Crystal; Case; Method; Remark; Result
BH(g) + e⁻ → B(g) + H⁻(g); -; PBE0-D3(BJ)//ωB97X-D3(BJ); not checked against measurements; thermochemical onset at 0 K 2.76 eV
amorphous In-Ga oxide (In:Ga = 1:1); "In atom (neighbours O at 2.09, 2.21, 2.25, 2.33 and 2.35 Å; nearest metal Ga at 3.15 Å; 2.07 Å from the defect) with the most spin in its sphere at an O vacancy (charge +1; the missing O was bonded to 3 In; nearest metals In at 2.0 Å, In at 2.1 Å, In at 2.5 Å, Ga at 3.4 Å and In at 3.4 Å)"; LAK on r2SCAN geometries; "not checked against measurements; a learned potential made the glass; the isotropic part lacks core polarization; this form is never the stable one in HSE06"; "¹¹⁵In isotropic hyperfine coupling constant 3890 MHz; ¹¹⁵In hyperfine interaction along the principal axis of weakest coupling 3800 MHz; A_mid(¹¹⁵In) (hyperfine principal value of intermediate magnitude) 3801 MHz; ¹¹⁵In A-tensor principal value (largest by absolute value) 4069 MHz"
Al(CH3)Cl2* on Mo(111); -; detailed balance with unit sticking on optB88-vdW//rev-vdW-DF2; the same calculation in rev-vdW-DF2 missed its lab check on binding energies; "log10 k_des (s⁻¹) at 200 °C -18.0; log10 k_des (s⁻¹) at 300 °C -11.8; log10 k_des (s⁻¹) at 400 °C -7.4"
hydrogen interstitial in a-InGaZnO4; charge -1, with H bonded to Zn at 1.70 Å, Ga at 1.86 Å, and 2.43 Å from the nearest O; DFT-r2SCAN; "a learned potential made the glass; this method's wavenumbers just missed their lab check"; "highest H vibrational frequency in the harmonic approximation 1375 cm-1; Bader charge on H -0.46 e"
periclase (magnesium oxide); Pt dopant on a Mg site (Pt_Mg); r2SCAN with HSE06 band edges; -; "highest thermodynamically stable charge state 2 e; lowest stable charge state q -2 e"
bare monoclinic HfO2(-111) substrate; ordered monolayer of the thiol C11H22S (R-SH → RS* + H*, R = undec-10-enyl, H* on a surface anion); rev-vdW-DF2; "not checked against measurements; a small difference, which magnifies errors; at one density or more, protons moved, so the layer isn't quite the equation's product"; ΔE_rxn per additional molecule for a coverage change from 2.29 to 4.58 nm⁻² (exothermic if negative) -1.5 eV
the gas-phase oxidative addition Rh(acac)(cod) + SiH2Cl2 → RhH(SiHCl2)(acac)(cod); acac: acetylacetonate, cod: 1,5-cyclooctadiene; r2SCAN-D4//ωB97X-D3(BJ); the same calculation in ωB97M-V missed its lab check on transition metals' reaction enthalpies; enthalpy change of the reaction at 298 K -31.7 kJ/mol
amorphous 3:2:1 indium-gallium-zinc oxide; "Ga atom (bonded to 4 O; 2.65 Å from the defect) at interstitial H (charge -1; as H on metal; nearest metals In at 1.7 Å, In at 2.0 Å, Ga at 2.6 Å, Ga at 2.7 Å and Ga at 3.5 Å)"; DFT-r2SCAN; "not checked against measurements; a learned potential made the glass; usually not the lowest form at this charge; without the cell's charged background, about 0.2 eV higher per unit of positive charge; with the core hole its sign may differ"; "initial-state ΔBE(Ga 1s) vs. the Ga mean in the defect-free film 0.33 eV; initial-state Ga 1s core-level binding energy shift relative to the same atom in the defect-free structure 0.16 eV"
clean NiSi(010) (Pnma setting, b the shortest axis); "surface Ni atom (bonded to 4 Si, and to C of the adsorbate; level with the adsorbate-free surface's top heavy atom) beside reacted CF3COOH (split into OH (on Si) and C2F3O (on Ni and Si)), coverage 0.89 per nm²"; r2SCAN ΔSCF on r2SCAN+rVV10 geometries; "its lab check passed, but had no case like this; the thin slab distorts; the surface is metastable, as it has a lower form; its calibration, in a metal, may not carry over; other products may be lower"; Fermi-referenced Ni 2p3/2 XPS binding energy calibrated to a single measured peak 853.04 eV
gaseous CuF(dmap); name: (1-dimethylamino-2-propoxo)fluorocopper; PBE0-D3(BJ)//ωB97X-D3(BJ); not checked against measurements; "vertical ionisation energy (VIE) 8.61 eV; electron affinity (adiabatic) 1.65 eV"
reaction BHCl(g) + e⁻ → BH(g) + Cl⁻(g); -; CCSD(T)//ωB97X-D3(BJ); not checked against measurements; thermochemical onset at 0 K 0.76 eV
the gas-phase dissociative ionization e⁻ + RhCp(cod) → RhCp⁺ + cod + 2 e⁻; cod: 1,5-cyclooctadiene; ωB97M-V//ωB97X-D3(BJ); not checked against measurements; thermochemical onset at 0 K 9.94 eV